First-principles data

Compound  Space group  Method  Result
BaInF5  P2_12_12_1  r²SCAN  average Ba Bader charge 1.74 e; average In Bader charge 2.21 e; average F Bader charge -0.79 e
Ca2MgCu3Sn4  P-4m2  r²SCAN  average Ca Bader charge 1.42 e; average Mg Bader charge 1.52 e; average Cu Bader charge -0.48 e; average Sn Bader charge -0.73 e
PtIrO4  I4_1md  r²SCAN  average Pt Bader charge 1.73 e; average Ir Bader charge 1.88 e; average O Bader charge -0.90 e
Cu2ZnSnS4  I-4  r²SCAN  average Cu Bader charge 0.54 e; average Zn Bader charge 0.94 e; average Sn Bader charge 1.53 e; average S Bader charge -0.89 e
K2Ag2HfTe4  C222  r2SCAN+rVV10  average K Bader charge 0.83 e; average Ag Bader charge 0.01 e; average Hf Bader charge 1.71 e; average Te Bader charge -0.85 e
GdOs2Si2  I4/mmm  r²SCAN  average Gd Bader charge 1.68 e; average Os Bader charge -1.50 e; average Si Bader charge 0.66 e
PrNiGe2  Cmcm  r²SCAN  average Pr Bader charge 1.53 e; average Ni Bader charge -0.48 e; average Ge Bader charge -0.52 e
MnNiCuGa  F-43m  r²SCAN  average Mn Bader charge 0.66 e; average Ni Bader charge -0.51 e; average Cu Bader charge -0.29 e; average Ga Bader charge 0.14 e
Li2Au2GaGe  P-6m2  r²SCAN  average Li Bader charge 0.88 e; average Au Bader charge -1.09 e; average Ga Bader charge 0.34 e; average Ge Bader charge 0.09 e
C10H12N4O2SZn  P-1  r2SCAN+rVV10  average Zn Bader charge 1.26 e; average C Bader charge 0.43 e; average O Bader charge -1.28 e; average N Bader charge -1.07 e; average H Bader charge 0.13 e; average S Bader charge -0.26 e
tetragonal Nb5Ge3  -  r²SCAN  average Nb Bader charge 0.73 e; average Ge Bader charge -1.22 e
ScIn2Sn  P4/mmm  r²SCAN  average Sc Bader charge 1.41 e; average In Bader charge -0.34 e; average Sn Bader charge -0.73 e
Li2Cu5Si4O14  P-1  r2SCAN+U  average Li Bader charge 0.91 e; average Cu Bader charge 1.26 e; average Si Bader charge 3.31 e; average O Bader charge -1.53 e
BaIr2P2  I4/mmm  r²SCAN  average Ba Bader charge 1.31 e; average Ir Bader charge -0.37 e; average P Bader charge -0.28 e
Ca2LuSbO6  R-3  r²SCAN  average Ca Bader charge 1.61 e; average Lu Bader charge 2.20 e; average Sb Bader charge 3.07 e; average O Bader charge -1.41 e
BaNiPaSe4  P21/m  r2SCAN+rVV10  average Ba Bader charge 1.44 e; average Ni Bader charge 0.22 e; average Pa Bader charge 2.08 e; average Se Bader charge -0.94 e
NiNpCl6  P-31m  r2SCAN+U+rVV10  average Ni Bader charge 1.13 e; average Np Bader charge 2.29 e; average Cl Bader charge -0.57 e
CsLaTeBr2  Cmcm  r2SCAN+rVV10  average Cs Bader charge 0.83 e; average La Bader charge 1.86 e; average Te Bader charge -1.20 e; average Br Bader charge -0.75 e
La3ZnSi3  Imm2  r²SCAN  average La Bader charge 1.28 e; average Zn Bader charge -0.49 e; average Si Bader charge -1.12 e
C10H8N4I4  P-1  r2SCAN+rVV10  average C Bader charge 0.29 e; average H Bader charge 0.12 e; average N Bader charge -0.89 e; average I Bader charge -0.06 e
NaCePo2  R-3m  r2SCAN+rVV10  average Na Bader charge 0.85 e; average Ce Bader charge 1.64 e; average Po Bader charge -1.24 e
BiGe5Te4  I4/mmm  r2SCAN+rVV10  average Bi Bader charge 0.08 e; average Ge Bader charge 0.30 e; average Te Bader charge -0.40 e
Mg2Ag3In  C2/c  r²SCAN  average Mg Bader charge 1.51 e; average Ag Bader charge -1.02 e; average In Bader charge 0.03 e
Sc3CoIn3Sn2  P-62m  r²SCAN  average Sc Bader charge 1.47 e; average Co Bader charge -0.96 e; average In Bader charge -0.21 e; average Sn Bader charge -1.41 e
ScNi8  I4/mmm  r²SCAN  average Sc Bader charge 1.50 e; average Ni Bader charge -0.19 e
Mg4Zn5  I4/mmm  r²SCAN  average Zn Bader charge -0.94 e
Pd3Zn  I4/mmm  r²SCAN  average Pd Bader charge -0.19 e; average Zn Bader charge 0.56 e
SrAg3S3  R-3  r²SCAN  average Ag Bader charge 0.41 e; average Sr Bader charge 1.52 e; average S Bader charge -0.92 e
BaCdAs2O7  P-1  r²SCAN  average Ba Bader charge 1.69 e; average Cd Bader charge 1.41 e; average As Bader charge 2.80 e; average O Bader charge -1.24 e
C10H8N2O2  C2/c  r2SCAN+rVV10  average C Bader charge 0.16 e; average H Bader charge 0.12 e; average O Bader charge -0.62 e; average N Bader charge -0.65 e
LaAlS3  P2_1/c  r²SCAN  average La Bader charge 1.93 e; average Al Bader charge 2.35 e; average S Bader charge -1.43 e
Y3C2Bi  P63/mmc  r²SCAN  average Y Bader charge 1.76 e; average C Bader charge -2.21 e; average Bi Bader charge -0.85 e